DFT results

- excess Na atom in non-crystalline In$_{2}$O$_{3}$, q = +1, E$_{F}$ = E$_{g}$/2 above the VBM, average of the lowest-energy sites of all cells: r²SCAN+rVV10 on r²SCAN geometries (remark: not checked against measurements; a learned potential made the glass) solution energy (against bulk Na) -2.58 eV, solution energy (against a free Na atom) -3.71 eV
- TiAl (space group P4/mmm), interstitial N (N$_{i}$), lowest-energy site, N coordinated by 2 Al and 4 Ti, relative to gas-phase N$_{2}$: r²SCAN+rVV10 on rescaled r²SCAN geometries (remark: not checked against measurements; run without spin, though r2SCAN would give the crystal moments) solution energy (without zero-point energy) -2.43 eV, solution energy (with zero-point energy from r2SCAN) -2.41 eV
- Ag (space group Fm-3m), interstitial O, most stable site, O next to 6 Ag, O taken from O2 gas: PBEsol on rescaled r²SCAN geometries (remark: the same calculation in r2SCAN missed its lab check on heats of solution) solution energy (without zero-point energy) 0.28 eV, solution energy (with zero-point energy from r2SCAN) 0.29 eV
- excess Ag atom in non-crystalline W$_{36}$Si$_{14}$N$_{50}$, seeded in the largest open-volume sites and relaxed, site-averaged: RPBE on r²SCAN geometries (remark: not checked against measurements; a learned potential made the glass) solution energy (against bulk Ag) 1.28 eV
- TaC (space group Fm$\bar{3}$m), bound N–vacancy pair, with the vacancy on the C site,, N coordinated by 6 Ta, vacancy formation energy included, N from NH$_{3}$ releasing H$_{2}$, removed C referenced to elemental C: r2SCAN (remark: not checked against measurements) solution energy (without zero-point energy) 0.21 eV, solution energy (with zero-point energy) -0.23 eV
- InGaZnO$_{4}$ glass, one H2O molecule, most favorable site in one cell, center to nearest glass atom 2.33 Å before insertion, shortest contact after insertion 1.48 Å for H–O: rev-vdW-DF2 on r²SCAN+rVV10 geometries (remark: not checked against measurements; a learned potential made the glass; bonds of the glass change; for the intact gas, which may also react with the glass) solution energy (from the free gas, negative if bound) -1.00 eV
- excess In atom in non-crystalline Si$_{3}$N$_{4}$, q = +3, E$_{F}$ = E$_{g}$/2 above the VBM, average of the lowest-energy sites of all cells: r2SCAN (remark: not checked against measurements; a learned potential made the glass; the guest binds to a flaw of the glass in some cells) solution energy (against bulk In) 4.03 eV, solution energy (against a free In atom) 1.64 eV
- Cu (space group Fm$\bar{3}$m), interstitial P (P$_{i}$), lowest-energy site, P coordinated by 6 Cu, host Cu displaced off-lattice, P referenced to PH$_{3}$ with H$_{2}$ as by-product: r2SCAN (remark: not checked against measurements) solution energy (without zero-point energy) 2.40 eV, solution energy (with zero-point energy) 2.23 eV